Calculations on tetragonal Sr2HfSnO6 (P4/mbm) with PBE (remark: doubtful: it includes the strain energy of another functional's geometry) yield a formation energy of -2.76 eV/atom.
Calculations on trigonal Al2InGaO6 (P-3m1) with WC (remark: doubtful: it includes the strain energy of another functional's geometry) yield a formation energy of -2.38 eV/atom.
With PBEsol, we obtain for rhombohedral Zn5S2SeTe2 (R3m) a formation energy of -0.56 eV/atom.
Calculations on Pb2CdI6 (P3m1) with PBE+D3(BJ) yield a formation energy of -0.91 eV/atom.